Calculated properties

formula  system  theory  remark  base-10 logarithm of the equilibrium fractional coverage of the intact adsorbate at 250 °C, without reactions
α-cristobalite SiO₂(101) slab terminated by single silanols at a coverage of 4.9 nm⁻²  HfCl4 adsorbed on a full inhibitor layer of (dimethylamino)trimethylsilane (bound by SiMe3(NMe2) + H* → SiC3H9* + C2H7N; 2.5 per nm²), 1.63 nm² cell, gas at 10 Pa  transition-state theory on optB88-vdW//r²SCAN+rVV10  not checked against measurements; with estimated vibrations  -8.6